1. Zn:Hf0.5Zr0.5O2 in the antipolar Pbca phase, 3.12 cation% Zn, with compensating V_O on 1.56% of O sites, ε_xx = ε_yy = -2% referred to the polar phase's (111) plane, this phase's own lowest-energy orientation, one SQS realization, Zr16Hf15ZnO63: HSE06 on r2SCAN+rVV10 geometries (remark: not checked against measurements) theoretical band gap (counting any defect levels) 5.36 eV
2. hexagonal layered BeO with the atomic layers fixed flat, unstrained: DFT-r2SCAN (remark: the same calculation in HSE06 missed its lab check) theoretical band gap 6.63 eV